Calculated properties

compound & system & theory & remark & C_Q (e²qQ/h) of ⁷¹Ga [MHz] \\
\hline
amorphous InGaZnO4 of low density (5.53 g/cm³) & Ga atom (bonded to 4 O; 3.27 Å from the defect) at an O vacancy holding one H (charge +1; as H on metal; the missing O was bonded to 1 In, 2 Ga and 1 Zn; nearest metals Ga at 1.7 Å, In at 2.5 Å, Ga at 2.6 Å, Zn at 2.7 Å and Ga at 3.4 Å) & LAK on r²SCAN geometries & such values missed their lab check; a learned potential made the glass & -16.2 \\